monoclinic GePt2Sr2 (space group C2/c) / r²SCAN / plasma energy: 2.76 eV / root mean square (RMS) electron velocity on the Fermi surface: 3.84 ×10⁵ m/s / ρλ: 27.0 ×10⁻¹⁶ Ω m² / ωp,min: 1.85 eV / Drude plasma energy (maximum over directions): 3.96 eV / best-axis ρλ: 14.4 ×10⁻¹⁶ Ω m²
hexagonal CaSn6Sr (space group P-6m2), 119Sn Mössbauer resonance / r²SCAN / ⟨δ⟩ relative to CaSnO3 or SnO2: 2.56 mm/s
triclinic C8H2O3Br2 (space group P-1) / r2SCAN+rVV10 / bandgap pressure coefficient αP: -280 meV/GPa / theoretical band-gap deformation potential dE_g/d ln V: 3.28 eV / theoretical rate of change of the minimum vertical gap with the natural logarithm of volume: 3.11 eV / inverse volume compressibility: 11.7 GPa
triclinic F6PtRb (space group P-1) / r²SCAN / theoretical band gap Eg: 0.07 eV
monoclinic AuIrTe4 (space group P2/m) / r2SCAN+rVV10 / occupation n_5p per Te atom: 4.1 / band center ε_5p − EF of occupied Te states: -3.76 eV
monoclinic Cl6CrK2Rb (space group P21/c) / r2SCAN+U+rVV10 / distance to the convex hull: 36 meV per atom / density ρ: 2.53 g/cm^3
tetragonal AuPdTi2 (space group P4/mmm) / r²SCAN / worst-axis ρ0λ: 9.34 ×10⁻¹⁶ Ω m²
monoclinic Mg2MnPd3 (space group C2/m) / r²SCAN / maximum spin moment within an atomic sphere: 4.19 μ_B